PET-OMat-S (machine-learned potential) run on In2ZnSc (Cmcm, No. 63), (0 0 1) slab, t_film = 5.0 Å finished: surface energy = 0.64 J/m2
GGA-PBEsol run on NiCu5 (P-3m1), (10-10) surface, 8.7 Å film finished: surface energy = 2.04 J/m2
MACE-MPA-0 (machine-learned potential) run on Ca2CdAsBi (Cmc21, No. 36), (1 0 0) slab, t_film = 4.5 Å finished: surface energy = 0.59 J/m2
r2SCAN meta-GGA run on MoCr (Fd-3m), (311) surface, 5.4 Å film finished: surface energy = 3.41 J/m2
GGA-PBEsol run on ZnCu2Au (Pmm2, No. 25), (1 1 0) slab, t_film = 10.8 Å finished: surface energy = 1.25 J/m2
r2SCAN meta-GGA run on Al7Ag2 (P-31m, No. 162), (11-20) slab, t_film = 7.6 Å finished: surface energy = 0.95 J/m2
r2SCAN meta-GGA run on Zr8N2O (C2/m, No. 12), (0 1 0) slab, t_film = 3.8 Å finished: surface energy = 2.13 J/m2
HISS run on Cu2Sn3 (R-3c), (0001) surface, 5.2 Å film (remark: doubtful: it includes the strain energy of another functional's geometry) finished: surface energy = 0.66 J/m2